We ran DFT-HSE06 on the (010) surface of Be2HgZnS4 in Cm (5.5 Å film) and found that its electron affinity is 3.44 eV.
We ran DFT-r2SCAN on a neutral Ag vacancy in tetragonal Pd3AgCu2 in P4/mmm (24-atom supercell, elemental reference states) and found that its formation energy is 1.68 eV.
We ran rVV10 on a 2D form of monoclinic Hf2SSe3 in P2/m (2 ML) and found that its cleavage energy is 0.40 J/m².
We ran DFT-PBEsol on Al substituting for Ge in hexagonal Ca2PtGe3 in P6/mmm (1/12 substitution) and found that its density of states within about 0.4 eV of the Fermi level is 0.334 states/eV per atom.
We ran DFT-r2SCAN on tetragonal V3Mo2Rh in P4/mmm and found that its lattice constant a is 3.045 Å, its lattice constant c is 9.114 Å, its density is 8.795 g/cm³, its mean distance to the nearest neighbour is 2.614 Å and its shortest distance between two atoms is 2.592 Å.
When triclinic Cd3Zn4Te7 in P1 is calculated with DFT-r2SCAN, the lattice constant a is 4.440 Å, the lattice constant b is 7.708 Å and the lattice constant c is 13.43 Å.
When CsCl-type TmAu in Pm-3m is calculated with DFT-r2SCAN, the net magnetic moment is 0.77 μB per atom.
When a neutral O vacancy (site 5 of 5) in H2CuSeO5 in P-1 (36-atom cell) is calculated with DFT-PBEsol, the largest shift of a host atom is 0.310 Å.
We ran DFT-HSE06 on the (010) face of orthorhombic SnSi3C in Imm2 (7.5 Å thick) and found that its work function is 4.66 eV.
When a neutral Cs antisite on the Rb site in trigonal CsRbCd2P2 in P-3m1 (24-atom supercell, elemental reference states) is calculated with mBEEF (remark: doubtful: it includes the strain energy of another functional's geometry), the formation energy is 0.18 eV.
We ran DFT-PBEsol on a (0001)-oriented slab of AcAt3 (~12 Å thick, outermost At replaced by Cl) and found that its electron affinity is 2.90 eV.
When the (100) face of tetragonal Pd6ZnSi in I4/mmm (8.1 Å thick) is calculated with r²SCAN+rVV10 (remark: doubtful: it includes the strain energy of another functional's geometry), the surface energy is 1.74 J/m².
When InS2 in C2/m is calculated with rVV10, the shear modulus (Hill average) is 16.60 GPa, the Young's modulus (Hill average) is 43.47 GPa and the Poisson's ratio (Hill average) is 0.309.
When the (100) face of tetragonal HgZn4Te5 in I-4m2 (4.4 Å thick) is calculated with DFT-r2SCAN, the electron affinity is 3.27 eV.
When Ge substituting for As (next to 3 Al and 1 In) in In4Al3As7 in Imm2 (1 in 14) is calculated with DFT-PBEsol, the substitution energy is 1.48 eV.
When a neutral Zn vacancy in hexagonal ScZn2 in P6/mmm (36 atoms/cell) is calculated with DFT-r2SCAN, the mean outward shift of the defect site's first shell of neighbours is 0.010 Å and the largest shift of a host atom is 0.216 Å.
When monoclinic InGa5Se2S4 in Cm is calculated with r²SCAN+D3(BJ), the mean electron effective mass is 0.20 electron masses.
When Cd substituting for In in orthorhombic LaZn2In in Pmma (1/8 substitution) is calculated with DFT-PBEsol, the density of states within about 0.4 eV of the Fermi level is 0.456 states/eV per atom.
We ran rSCAN on a neutral N interstitial in tetragonal VSiSb in P4/nmm (24 atoms/cell) and found that its density of states within about 0.4 eV of the Fermi level is 0.359 states/eV per atom.
When tetragonal Sc2SnO2 in I4/mmm is calculated with DFT-HSE06, the calculated band gap is 0.00 eV.
We ran DFT-r2SCAN on the (100) surface of YCo2Si2 in I4/mmm (3.8 Å film) and found that its surface energy is 2.28 J/m².
We ran SevenNet-l3i5 (machine-learned potential) on cubic CuAgB2C8N8 in F-43m and found that its volume is 17.5 Å³ per atom.
When a neutral Ir vacancy (next to 9 Ir and 3 Rh) in rhombohedral Ir4Rh in R-3m (35 atoms/cell) is calculated with DFT-r2SCAN, the density of states within about 0.4 eV of the Fermi level is 0.990 states/eV per atom.
We ran rev-vdW-DF2 on a neutral Ni antisite on the Ge site in tetragonal La2Ni2GeSi in P4mm (24 atoms/cell) and found that its density of states within about 0.4 eV of the Fermi level is 0.843 states/eV per atom.
We ran DFT-PBEsol on the (11-20) face of rhombohedral YNi2In in R-3m (6.6 Å thick) and found that its calculated band gap is 0.00 eV.
We ran DFT-PBEsol on the (110) face of tetragonal Ti3Pt5 in P4/mmm (7.0 Å thick) (remark: doubtful) and found that its density of states within about 0.2 eV of the Fermi level is 0.491 states/eV per atom.
We ran MACE-MPA-0 (machine-learned potential) on the (001) surface of LaPd4Sn2 in P42/mnm (4.2 Å film) and found that its surface energy is 0.96 J/m².
We ran DFT-r2SCAN on a neutral H interstitial in trigonal Hf5TaC2 in P3m1 (32-atom supercell, elemental reference states) and found that its formation energy is -0.81 eV.
We ran DFT-PBEsol on Ti substituting for Ta in TaNb2AlB8 in P6/mmm (1 in 4) and found that its density of states within about 0.4 eV of the Fermi level is 0.243 states/eV per atom.
When tetragonal TaWNb2Si4P4 in I4mm is calculated with DFT-PBEsol, the longitudinal speed of sound in a polycrystal is 6.923 km/s, the transverse speed of sound in a polycrystal is 4.065 km/s and the elastic Debye temperature is 548.7 K.
When the (010) face of orthorhombic BaMgF4 in Cmc21 (7.3 Å thick) is calculated with BEEF-vdW (remark: doubtful: it includes the strain energy of another functional's geometry), the surface energy is 0.37 J/m².
When the (110) face of orthorhombic SrScAgSSe2 in Cmcm (11.5 Å thick) is calculated with DFT-HSE06, the ionization potential is 5.38 eV.